Simulation summary

cubic In2O3, pair made of a Mo dopant on an In site and an In vacancy, charge +1, spin 1/2, on the In site with 6 O at a mean 2.18 Å and the In site with 6 O at a mean 2.19 Å, about C1 symmetry, nucleus: In with 6 O at 2.07 to 2.30 Å, 2.3 Å from the atom with the most spin / PBEsol on HSE06 geometries (remark: this charge is never the stable one) / CQ(¹¹⁵In): 89.4 MHz / atomic spin population (Voronoi partitioning): -0.005 electrons